When a Zn atom (bonded to 4 O at 1.97 to 2.06 Å) in amorphous InGaZnO4 generated with a cooling rate of 270 K/ps (defect-free, quenched sample 4) is calculated with r²SCAN (remark: such values missed their lab check; a learned potential made the glass), the ⁶⁷Zn C_Q is 17.1 MHz and the EFG tensor asymmetry is 0.38.